DFT results

Within RPA, on RPBE's structures, a (1 1 0)-oriented surface of Bi2SnPt3 in #63 (sites: 1) is found to have an oxygen adsorption energy in the random phase approximation of 1.17 eV.
Within RPA, on RPBE's structures, a (0 1 1)-oriented surface of In2Ba in #74 (sites: 1) is found to have an oxygen adsorption energy in the random phase approximation of -0.61 eV.
A (10-11)-oriented surface of Bi2Pd2Li in #187 (sites: 1) was studied in RPA, on RPBE's structures, where its oxygen adsorption energy in the random phase approximation equals 0.37 eV.
Within RPA, on RPBE's structures, a (2 0 1)-oriented surface of VTi3C4 in #65 (sites: 1) is found to have an oxygen adsorption energy in the random phase approximation of 0.17 eV.
Within RPA, on RPBE's structures, a (1 0 0)-oriented surface of cubic zirconium monocarbide (sites: 1) is found to have an oxygen adsorption energy in the random phase approximation of -0.22 eV.
A (1 1 0)-oriented surface of In3Rh4Hf in #139 (sites: 1) was studied in RPA, on RPBE's structures, where its oxygen adsorption energy in the random phase approximation equals -0.77 eV.
Within RPA, on RPBE's structures, a (3 1 -1)-oriented surface of RhNiTe4 in #12 (sites: 2) is found to have an oxygen adsorption energy in the random phase approximation of 2.10 eV.
A (1 0 0)-oriented surface of PdBiS in #198 (sites: 2) was studied in RPA, on RPBE's structures, where its oxygen adsorption energy in the random phase approximation equals 1.91 eV.
Within RPA, on RPBE's structures, the (0001) surface of PtTe in R-3m (sites: 1) is found to have an oxygen adsorption energy in the random phase approximation of 2.19 eV.
Within RPA, on RPBE's structures, the (110) surface of CaAu4Cd2 in I4/mmm (sites: 1) is found to have an oxygen adsorption energy in the random phase approximation of 0.88 eV, an OH adsorption energy (RPA) of -0.27 eV and a ΔE_O* − ΔE_OH* at the RPA level of 1.15 eV.
A (1 1 0)-oriented surface of ordered CdTe0.5Se0.5 in #122 (sites: 1) was studied in the study of adsorption in the RPA (on RPBE's orbitals and r²SCAN+rVV10's structures), where its oxygen adsorption energy in the random phase approximation equals 2.09 eV, its sulfur adsorption energy in the random phase approximation equals 0.61 eV and its RPA adsorption energy of O relative to that of S equals 1.47 eV.
A (10-11)-oriented surface of Zn2Pd3Mg3 in #160 (sites: 1) was studied in RPA, on RPBE's structures, where its oxygen adsorption energy in the random phase approximation equals -1.03 eV, its OH adsorption energy (RPA) equals -1.31 eV and its ΔE_O* − ΔE_OH* at the RPA level equals 0.28 eV.
Within RPA, on RPBE's structures, a (10-11)-oriented surface of Pd2Ca3 in #148 (sites: 1) is found to have an oxygen adsorption energy in the random phase approximation of -2.05 eV.
The (10-10) surface of SmRh2Zn3 in P6/mmm was studied in RPA, on RPBE's structures, where its oxygen adsorption energy in the random phase approximation equals -2.53 eV.